{"compound": "MnCoNi4", "space_group": "Pmm2", "system": "at 20 GPa", "method": "PBEsol", "net spin moment [μB per atom]": 0.69}
{"compound": "Ba3Fe2PbO9", "space_group": "P-3m1", "method": "MN12-SX", "remark": "not the ground state", "net spin moment [μB per atom]": 0.53}
{"compound": "B1 Co1 Mn1", "space_group": "Ima2, no. 46", "method": "HSE06", "net spin moment [μB per atom]": 1.65}
{"compound": "Ag8 Cr1", "space_group": "I4/mmm, no. 139", "method": "r2SCAN", "net spin moment [μB per atom]": 0.50}